GaN, iridium at an interstitial site (Ir$_\text{i}$), charge 0, spin 1/2, about Cs symmetry, nucleus: N with 3 Ga at 1.88 to 2.02 Å and 1 Ir at 1.99 Å, 1.99 Å from the atom with the most spin, mean of 2 alike by HSE06 hybrid DFT → ¹⁴N isotropic hyperfine coupling constant 7.92 MHz, ¹⁴N anisotropic hyperfine constant b (A∥ = a + 2b) 9.91 MHz, quadrupolar coupling constant C$_Q$ for nitrogen-14 -1.13 MHz, quadrupolar asymmetry parameter η$_Q$ 0.42, net unpaired spin inside the atomic Voronoi polyhedron 0.189 electrons, l = 0 projected spin population in the atom's PAW sphere 0.005 electrons
a-In–Ga–Zn–O with cation ratio In:Ga:Zn = 4:1:1, O atom (bonded to 4 In; to 5 In without the defect; 3.26 Å from the defect) at an O vacancy (charge 0; the missing O was bonded to 3 In and 2 Zn; nearest metals In at 1.5 Å, In at 2.3 Å, In at 2.4 Å, Zn at 2.4 Å and Zn at 2.5 Å) by LAK on r²SCAN geometries (remark: such values missed their lab check; a learned potential made the glass) → ¹⁷O C_Q -2.16 MHz
NbB2 (P6/mmm), Au migration by the interstitial mechanism by RPBE on r²SCAN geometries (remark: not checked against measurements; a lower path may be missing) → in-plane migration barrier, (001) plane 3.80 eV, upper bound on the 3D migration barrier 4.49 eV, formation energy of the highest transition state for Au migration, referenced to bulk Au 12.57 eV, diffusion barrier between interstitial sites, excluding paths that rest on a host atom's site 0.07 eV
gas-phase ion-pair formation e⁻ + Ge(NMe2)2 → Ge(NMe2)⁻ + NMe2⁺ (rearranged) + e⁻ by ωB97M-V//ωB97X-D3(BJ) (remark: not checked against measurements; a ground state's spin is unsure) → minimum energy thermochemically required for the reaction at 0 K 8.36 eV